Calculated properties

Compound  Symmetry  Case  Functional  Result
Pb5Ge7  C2  lattice fixed to that of Sn5Ge7  r2SCAN meta-GGA  average nearest-neighbour interatomic distance 2.721 Å; mean distance between the lead site and the 4 closest atoms 3.116 Å
Cd2ZnSeTe2  P3m1  -  DFT (PBE)  second-order elastic constant C13 27.86 GPa; second-order elastic constant C33 71.01 GPa; second-order elastic constant C44 11.60 GPa; ν (Hill average) 0.344; longitudinal wave speed cL in a polycrystal 3.364 km/s; transverse acoustic velocity vT in polycrystalline form 1.641 km/s
BaSrO2  R-3m  -3% biaxial strain in the (0001) plane  PBEsol+D3(BJ)  CBM effective mass 0.49 mₑ
sodium hexachlorostannate  Fm-3m  -  DFT (PBE)  minimum optical phonon frequency ω_min at the Γ point (imaginary modes negative) -80.21 cm-1; ⟨ε∞⟩ 2.846; static refractive index n(0) averaged over directions 1.687; birefringence n∥ − n⊥ relative to the optic axis 0.000